{"compound": "SiO2 on InGaZnO4 (both amorphous)", "system": "O atom (bonded to 1 H at 0.98 Å, 1 Ga at 1.86 Å and 1 In at 2.10 Å; bonded to the added H; 1.3 Å into the amorphous InGaZnO4 from the interface) at an O vacancy with added 2 H (charge +4; 0.8 Å into the amorphous SiO2 from the interface) in a stack", "method": "HSE", "remark": "one small model of the interface; includes a wider rearrangement of the stack; the passivant doesn't stay bonded at the defect", "intrinsic-atomic-orbital (IAO) charge of O (ground state) [e]": -0.76}
{"compound": "a free-standing (001) film of 6 cation layers cut from polar orthorhombic (Pca21) Hf0.5Zr0.5O2", "system": "polar axis c, Hf and Zr in alternate planes, at -1.5% biaxial strain, with 1 × (OH⁻ added on the positive face and H⁺ added on the negative face) per 26 Å² cell", "method": "PBEsol on r2SCAN+rVV10 geometries", "remark": "not checked against measurements", "surface energy (mean of both faces, relative to the equally strained crystal and free H2O at 0 K) [J/m2]": 1.2, "energy relative to the bulk monoclinic (P21/c) phase without strain and free H2O at 0 K [meV per cation]": 395.4, "energy of the equally strained crystal that it was cut from relative to the bulk monoclinic (P21/c) phase without strain [meV per cation]": 74.9}
{"compound": "RhAl", "space_group": "Pm-3m", "system": "free-standing 1.8 nm thick (111) film, 21 atomic layers, both faces Al-terminated", "method": "RPBE on rescaled r2SCAN geometries", "remark": "not checked against measurements", "excess energy over the bulk crystal (0 K, surplus atoms referred to Al metal) [eV/atom]": 0.126, "excess energy per nominal surface area (0 K, surplus atoms referred to Al metal) [J/m²]": 1.34}
{"compound": "SiH4* + F* → SiH3* + HF* over Mo(110) at an F precoverage of 10.7 per nm²", "system": "in-plane cell area 1.12 nm²", "method": "RPBE//rev-vdW-DF2", "remark": "the layer rearranges into a higher form than its reference, and a lower one may exist; an adsorbed state may be short-lived; it may split as it lands; the layer has a lower arrangement that the search missed; the barrier may be too high, as the path starts above the reactants' lowest state; only an estimate, as no saddle converged", "activation barrier from the separately adsorbed reactants [eV]": 1.71}
{"compound": "an isolated pair of neutral Ne and Pt atoms", "system": "lowest electronic state found, classical scattering by the repulsive part of the potential, by centre-of-mass energy", "method": "scalar-relativistic ωB97M-V", "remark": "not checked against measurements", "momentum-transfer cross section (at 100 eV) [Å²]": 3.42, "momentum-transfer cross section (at 300 eV) [Å²]": 2.09, "momentum-transfer cross section (at 1000 eV) [Å²]": 1.09, "momentum-transfer cross section (at 3000 eV) [Å²]": 0.540}
{"compound": "α-cristobalite SiO2(101) with 4.9 single silanols per nm²", "system": "C atom (in C3H9NSi; bonded to 3 H and N; one of 2 alike) of the adsorbed product of the step O-SiMe2(NMe2)* + H → O-SiMe(NMe2)* + CH4 (earlier: SiMe2(NMe2)2 binds at O-H and loses NMe2 as HNMe2), coverage 0.61 per nm²", "method": "HSE06 ΔSCF on r2SCAN+rVV10 geometries", "remark": "its lab check passed, but had no case like this; the product may have lower forms", "core-level C 1s binding energy (from the vacuum level of the adsorbate-free surface, calibrated to one measured line) [eV]": 291.24}
{"compound": "single molybdenum atom on the (111) face of copper", "method": "transition-state theory on PBEsol with r2SCAN+rVV10's prefactor", "remark": "the same calculation in r2SCAN+rVV10 missed its lab check on barriers; only a scale, as the barrier is under 3 kT", "rate per path of hopping in the easiest direction (25 °C) [s⁻¹]": 5.2e+11, "rate per path of hopping in the easiest direction (100 °C) [s⁻¹]": 6.1e+11, "rate per path of hopping in the easiest direction (250 °C) [s⁻¹]": 7.3e+11, "rate per path of hopping in the easiest direction (400 °C) [s⁻¹]": 8.1e+11}
{"compound": "orthorhombic Pca2₁ HfO2", "system": "(001) film, biaxial strain ε = +3%, uniform switching, spacer layer becoming polar and polar layer becoming spacer", "method": "r2SCAN+rVV10", "remark": "this method missed its lab check; real films switch at far lower fields", "intrinsic coercive field from the path's steepest slope (forward) [MV/cm]": 9.3, "intrinsic coercive field from the path's steepest slope (backward) [MV/cm]": 9.2}
{"compound": "gas-phase reaction ZrBr(OMe)3 → ZrBr(OMe)2 + OMe", "method": "a collision-limit estimate on r2SCAN-D4//PBE0-D3(BJ)", "remark": "not checked against measurements", "log10 of an upper bound on the high-pressure rate constant in s⁻¹ (200 °C)": -30.5, "log10 of an upper bound on the high-pressure rate constant in s⁻¹ (300 °C)": -21.7, "log10 of an upper bound on the high-pressure rate constant in s⁻¹ (400 °C)": -15.6}
{"compound": "InGaZnO4", "space_group": "P2/m", "system": "N on O's site next to Si on Ga's site, Ga and Zn ordered in rows, charge 0, C1 symmetry, local vibrational mode: the 2nd highest of 4, mainly a stretch of O-Si", "method": "r²SCAN", "remark": "its lab check passed, but had no case like this", "isotope shift of the harmonic wavenumber (³⁰Si in place of ²⁸Si at the defect's Si) [cm-1]": -9.0, "isotope shift of the harmonic wavenumber (¹⁵N in place of ¹⁴N at the defect's N) [cm-1]": -1.3, "isotope shift of the harmonic wavenumber (¹⁸O in place of ¹⁶O at an O 1.66 Å from the defect's Si) [cm-1]": -22.1}
{"compound": "dissociative (e,2e) reaction of gas-phase TeHI leading to neutral TeH and the I⁺ ion", "method": "CCSD(T)//ωB97X-D3(BJ)", "remark": "not checked against measurements", "thermochemical threshold energy at 0 K [eV]": 11.77}
{"compound": "wurtzite AlN with B on 16.7% of the cation sites and Lu on 16.7% of the cation sites", "system": "stress-free, one quasi-random Al32B8Lu8N48 cell, single domain", "method": "GGA-PBEsol", "remark": "not checked against measurements", "piezoelectric constant e33 [C/m²]": 1.44, "piezoelectric constant e31 [C/m²]": -0.78, "piezoelectric constant e15 [C/m²]": -0.26, "piezoelectric constant e31,f of a clamped film [C/m²]": -1.44}
{"compound": "gaseous Ga(C8H20N3)Cl2 (C8H20N3 has SMILES CN(C)CC[N-]CCN(C)C)", "system": "from the crystal with space group P21/c, 4 formula units per primitive cell, an ordered model of a disordered crystal", "method": "rev-vdW-DF2", "dipole moment [D]": 3.74, "mean Ga-Cl bond length [Å]": 2.220, "mean Ga-N bond length [Å]": 2.130}
{"compound": "the gas-phase dissociative electron attachment e⁻ + GaMe2(SH) → GaMe2 + SH⁻", "method": "r2SCAN-D4//ωB97X-D3(BJ)", "remark": "not checked against measurements", "thermochemical threshold energy at 0 K [eV]": 1.54}
{"compound": "MgO", "space_group": "Fm-3m", "system": "B on Mg's site next to F on O's site, in its lowest form at each charge", "method": "HSE", "remark": "not checked against measurements", "change in formation energy at a hydrostatic volume change of -1.5% (charge 0) [meV]": 159, "change in formation energy at a hydrostatic volume change of +1.5% (charge 0) [meV]": -165, "change in formation energy at -2% biaxial strain in the (001) plane in the most favourable orientation (charge 0) [meV]": 14, "change in formation energy at +2% biaxial strain in the (001) plane in the most favourable orientation (charge 0) [meV]": -449, "change in formation energy at -1% strain under uniaxial stress along [110] in the most favourable orientation (charge 0) [meV]": -77, "change in formation energy at +1% strain under uniaxial stress along [110] in the most favourable orientation (charge 0) [meV]": -137}
{"compound": "amorphous form of Ga2O3", "system": "Ga atom (neighbours O at 1.87, 1.88, 1.88, 1.99 and 2.07 Å; nearest metal Ga at 2.86 Å; 2.16 Å from the defect) at an O vacancy (charge +1; the missing O was bonded to 4 Ga; nearest metals Ga at 1.8 Å, Ga at 2.2 Å, Ga at 2.2 Å, Ga at 2.3 Å and Ga at 3.4 Å)", "method": "HSE06 on r2SCAN geometries", "remark": "a learned potential made the glass; this form is never the stable one in HSE06", "net s spin on the atom (in its PAW sphere) [electrons]": 0.002, "net p spin on the atom (in its PAW sphere) [electrons]": 0.002, "net d spin on the atom (in its PAW sphere) [electrons]": 0.003}
{"compound": "gas-phase reaction GaCl2(OMe) → GaHCl2 + HCHO", "method": "transition-state theory on PBE0-D3(BJ)", "remark": "not checked against measurements", "log10 of the high-pressure rate constant in s⁻¹ (200 °C)": -5.0, "log10 of the high-pressure rate constant in s⁻¹ (300 °C)": -1.9, "log10 of the high-pressure rate constant in s⁻¹ (400 °C)": 0.3}
{"compound": "amorphous In-Ga-Zn oxide (In:Ga:Zn = 1:1:2)", "system": "H atom (neighbours Ga at 1.63 Å (which has 3 O), Zn at 1.90 Å (3 O); nearest O at 2.79 and 2.88 Å; H at 2.27 Å) at an O vacancy holding two H (charge +1; as two H on metals; the missing O was bonded to 1 Ga and 2 Zn; nearest metals Ga at 1.9 Å, Zn at 2.0 Å, Zn at 2.2 Å, Zn at 3.2 Å and Ga at 3.3 Å)", "method": "HSE06 on r2SCAN geometries", "remark": "a learned potential made the glass; the structure isn't a minimum in HSE06; this form is never the stable one in HSE06", "net s spin on the atom (in its PAW sphere) [electrons]": 0.022}
{"compound": "amorphous Si2N2O network", "system": "reaction Si-N + H2 → Si-H + H-N of one molecule with one Si-N bond, single 1.77 Å bond picked for low TS energy, attacked Si 4-fold coordinated by N, leaving N 3-fold coordinated by Si with its other bonds at 120° and 132° to this one", "method": "transition-state theory on r2SCAN+rVV10", "remark": "not checked against measurements; a learned potential made the glass; other bonds change too; the highest of 2 saddles; rough, as the saddle's unstable mode wasn't resolved; no tunnelling or back reaction", "log10 of the prefactor in s⁻¹ (including the zero-point term, 25 °C)": 10.2, "log10 of the rate constant in s⁻¹ (once the molecule is beside the bond, 400 °C)": 5.9, "log10 of the rate per bond in s⁻¹ (in equilibrium with the gas at 1 bar, 400 °C)": -4.4, "log10 of the prefactor in s⁻¹ (including the zero-point term, 400 °C)": 11.0, "log10 of the rate constant in s⁻¹ (once the molecule is beside the bond, 900 °C)": 8.2, "log10 of the rate per bond in s⁻¹ (in equilibrium with the gas at 1 bar, 900 °C)": 0.1}
{"compound": "amorphous In-Ga-Zn oxide (In:Ga:Zn = 1:1:4)", "system": "O atom (bonded to 4 Zn; 3.49 Å from the defect) at interstitial H (charge +1; as a hydroxyl; nearest metals Zn at 2.5 Å, Zn at 2.5 Å, In at 2.6 Å, Zn at 2.7 Å and In at 2.7 Å)", "method": "LAK on r2SCAN geometries", "remark": "such values missed their lab check; a learned potential made the glass; includes a lasting rearrangement of the glass", "quadrupole coupling C_Q of ¹⁷O [MHz]": 2.44}
{"compound": "gaseous SbF2Cl", "system": "name: chlorodifluoroantimony", "method": "ωB97M-V without VV10//ωB97X-D3(BJ)", "dipole moment [D]": 3.34}
{"compound": "amorphous Al2O3 on amorphous InGaZn4O7", "system": "O atom (bonded to 3 Al at 1.76 to 1.84 Å; 2.2 Å from the defect's centre; 3.6 Å into the amorphous Al2O3 from the interface) at an O vacancy (charge 0; 5.1 Å into the amorphous Al2O3 from the interface) in a stack", "method": "HSE", "remark": "one small model of the interface", "intrinsic-atomic-orbital (IAO) charge of O (ground state) [e]": -0.90}
{"compound": "H-terminated Si(100)-(2×1), one H per dimer atom", "system": "etch step (*Si)SiCl3 + HCl(g) → *SiH + SiCl4(g) (HCl breaking the last Si-Si back bond; once the site has reacted with 2 HCl), surface area of 1.18 nm² per cell", "method": "r2SCAN+rVV10", "remark": "not checked against measurements; includes a rearrangement after desorption; other bonds change too", "desorption energy of the gaseous product [eV]": -1.36}
{"compound": "H-precovered Si(001)-(2×1), reaction site excepted, with one Ge atom in the subsurface directly under the site", "system": "reaction Cl* + H* → HCl(g) (recombinative desorption) at neighbouring atoms of two dimers in one row (Si-Cl and Si-H), A = 2.36 nm² per surface cell", "method": "transition-state theory on HSE06-D3(BJ)//r2SCAN+rVV10", "remark": "r2SCAN+rVV10 missed its lab check on barriers; the products lie above the transition state", "log10 of the rate constant of crossing the barrier in s⁻¹ (400 °C)": -8.0, "log10 of the rate constant of crossing the barrier in s⁻¹ (600 °C)": -2.9, "log10 of the rate constant of crossing the barrier in s⁻¹ (800 °C)": 0.2, "log10 of the rate constant of crossing the barrier in s⁻¹ (1000 °C)": 2.4}